With CCSD(T)//ωB97X-D3(BJ), we obtain for the gas-phase dissociative ionization e⁻ + BMe2(NHtBu) → BMe(NHtBu) + CH3⁺ + 2 e⁻ (remark: not checked against measurements) a minimum energy thermochemically required for the reaction at 0 K of 14.10 eV.
Calculations on Sb migration by the vacancy mechanism in HfC (Fm-3m) (on C's site, paired with a vacancy of C) with RPBE on r2SCAN geometries (remark: not checked against measurements; activation energies built on it missed their lab check) yield a barrier to long-range 3D migration of 3.61 eV and a highest saddle-point energy for solute jumps, relative to the most stable solute–vacancy pair of 3.19 eV.
Calculations on the Hf_Al-Hᵢ associate in AlN (aluminium nitride) (charge -1, C1 symmetry, local vibrational mode: the highest of 3, mainly a stretch of Hf-H) with r2SCAN meta-GGA yield a harmonic wavenumber of 1847 cm-1 and a harmonic vibrational frequency of the deuterated defect (H → D) of 1317 cm-1.
With HSE06 hybrid DFT, we obtain for the C_Si-C_Si associate in β-trisilicon tetranitride (μ_tot(q = -1) = 1 μB, μ_tot(q = -2) = 0 μB, q = -2 in a metastable atomic configuration) (remark: one charge is never the lowest (negative U); such values missed their lab check) a relaxation energy in charge state -1, from the equilibrium geometry of charge state -2 of 1.08 eV, a HR factor, q = -1, starting at the q = -2 geometry of 18, an effective phonon energy ħΩ in charge state -1, along the -1/-2 configuration coordinate of 52 meV, a relaxation energy in charge state -2, from the equilibrium geometry of charge state -1 of 0.73 eV, a HR factor, q = -2, starting at the q = -1 geometry of 12 and an effective phonon energy ħΩ in charge state -2, along the -1/-2 configuration coordinate of 51 meV.
With HSE06 on r2SCAN+rVV10 geometries, we obtain for a 6-layer stack of BN in Ab Bc Ca Ab Bc Ab stacking (atomic planes listed from the bottom, A/B/C for anions and a/b/c for cations) (remark: not checked against measurements) a wavefunction weight on layer 5 from the bottom at the conduction band edge Ec of 40 % and a wavefunction weight on layer 6 from the bottom at the conduction band edge Ec of 6 %.
With HSE06 hybrid DFT, we obtain for the Y_Ge-Y_Ge associate in α-quartz germanium(IV) oxide (charge -1, spin 1/2, about C1 symmetry, nucleus: Y with 7 O at 2.09 to 3.01 Å, part of the defect, 4.74 Å from the atom with the most spin) (remark: this charge is never the stable one; the isotropic part lacks core polarization) a ⁸⁹Y Fermi contact coupling a_iso of -1.61 MHz and an anisotropic ⁸⁹Y hyperfine parameter b (A∥ = a + 2b) of -0.41 MHz.
Calculations on an ordered monolayer of the carboxylic acid C13H23F3O2 (R-COOH → RCOO* + ½ H2, R = 12,12,12-trifluorododecyl) on clean Ni(111) (molecular coverage 3.85 nm⁻², 1 per periodic cell) with rev-vdW-DF2 yield a number of gauche defects in the tails of 0 per cell, a mean number of surface anchoring bonds of 2 per molecule and an avg. bond length, adsorbate O to substrate Ni of 1.94 angstrom.
Calculations on a Sn atom (in ClHOSn; bonded to O and Cl, and to 2 O of the surface) of the adsorbed product of the step O-SnCl3* + H2O → O-SnCl2(OH)* + HCl (earlier: SnCl4 binds at O-H and loses Cl as HCl) on hydroxylated wurtzite ZnO(0001) surface with 5.6 OH per nm² in bridge sites (θ = 0.92 nm⁻²) with PBEsol ΔSCF on r2SCAN+rVV10 geometries (remark: not checked against measurements; the slab has an unscreened polarization field; the product may have lower forms; less sure, as electrons probably drifted into a level that the hole pulls down) yield a ΔBE(Sn 3d5/2) vs. gas-phase SnCl₄ (reference Sn bonded to 4 Cl) of -4.92 eV.
Calculations on perovskite SrZrO3 with 1 Ga for Zr and 1 Ta for Zr in 8 formula units (lowest arrangement found, stress-free, space group P-1, pseudocubic axes a ≤ b ≤ c, single domain at 0 K and fixed strain) with DFT-LDA (remark: the same calculation in r2SCAN+rVV10 missed its lab check) yield a Tr(ε_static)/3 of 36.2, a static dielectric tensor component εaa of 35.3, a static relative permittivity along the b axis of 33.2 and a c-axis static dielectric constant of 40.1.
Calculations on H migration toward the interior of RuAl at its Al/Ru-terminated (110) facet (H coverage 10.5 nm⁻² (8 per cell), least strongly bound atom, lowest-energy adsorption site → lowest-energy subsurface site (depth ≤ 2.15 Å), others stay on the surface) with r2SCAN+rVV10 on rescaled rev-vdW-DF2 geometries (remark: not checked against measurements; the slab may have a lower magnetic state) yield a ZPE-uncorrected overall barrier of 1.10 eV.
With harmonic transition-state theory on r2SCAN+rVV10//rev-vdW-DF2, we obtain for the bond scission step AlH(CH₃)₂* → Al(CH₃)₂* + H* on the Al/Sc-terminated (111) facet of Al₃Sc at an initial coverage of 8.6 Br* per nm² (supercell area of 1.16 nm²) (remark: the same calculation in rev-vdW-DF2 missed its lab check on clean surfaces' barriers; the layer rearranges into a higher form than its reference, and a lower one may exist; an adsorbed state may be short-lived; the saddle has no imaginary mode on a rigid slab) a lg(k_rev/s⁻¹) at 300 °C, site-normalised, unit coverages of 7.2.
Calculations on SiCl₃ on Si-terminated NiSi₂(111) with a preadsorbed CH₃ density of 3.5 × 10¹⁴ cm⁻² (supercell area of 1.15 nm²) with rev-vdW-DF2 yield a d_min(Si_ads-Si_surf) of 2.37 angstrom and a Cl-Si bond length of the adsorbed species of 2.08 angstrom.
With r2SCAN ΔSCF on r2SCAN+rVV10 geometries, we obtain for a surface O atom (bonded to Si, and to Nb of the adsorbate; 0.5 Å below the adsorbate-free surface's top heavy atom) beside the adsorbed product of the step O-H* + O-NbF4* → (O)2NbF3* + HF (earlier: NbF5 monomer binds at O-H and loses F as HF) on amorphous SiO2 with 4.1 OH per nm² (coverage 0.69 per nm²) (remark: its lab check passed, but had no case like this; one small patch, and a learned potential made the glass; the surface is metastable, as it has a lower form; the product may have lower forms) an EB(O 1s) (adsorbate-free surface E_vac = 0, calibrated to one experimental line) of 537.48 eV, an O 1s CLS relative to the substrate component of -0.72 eV, a ΔBE_initial(O 1s) vs. substrate peak of -0.16 eV and a screening component of the substrate-referenced oxygen 1s binding-energy shift of -0.56 eV.
With r2SCAN+rVV10//rev-vdW-DF2, we obtain for Zn(C2H5)2 adsorbed on Pt(111) (remark: the same calculation in rev-vdW-DF2 missed its lab check on binding energies; some starts fell apart, so it may be short-lived) a harmonic Gibbs free energy of adsorption at 10 Pa and 200 °C of -0.71 eV, a harmonic Gibbs free energy of adsorption at 10 Pa and 300 °C of -0.47 eV and a harmonic Gibbs free energy of adsorption at 10 Pa and 400 °C of -0.22 eV.
Calculations on Bi on La's site in hexagonal La2O3 (P-3m1) (charge +2, on the O site with 4 La at 2.37 to 2.45 Å, atom: Bi with 6 O at 2.12 to 2.21 Å, part of the defect) with r2SCAN ΔSCF (remark: such values missed their lab check, which had only other elements; the frozen core may make Bi's shifts too large) yield a Bi 4f BE shift referenced to the bismuth-on-lanthanum defect with charge 0 of 0.39 eV, an initial-state Bi 4f binding-energy shift with respect to the Bi_La defect with charge 0 of 0.47 eV and a final-state screening term in ΔEB(Bi 4f) relative to Bi_La(q = 0) of -0.08 eV.
With DFT (PBEsol), we obtain for polar orthorhombic (Pca21) ZrO₂ with Ti on 12.5% of the cation sites ((001) epitaxial film, biaxial strain of 0%, alloy modelled by one Zr₂₈Ti₄O₆₄ SQS, spatially uniform switching via a tetragonal structure) (remark: the same calculation in r2SCAN+rVV10 missed its lab check; real films switch at far lower fields) an intrinsic coercive field from the maximum slope of the switching path, forward of 9.7 MV/cm and a backward intrinsic coercive field (maximum-slope estimate from the switching path) of 9.7 MV/cm.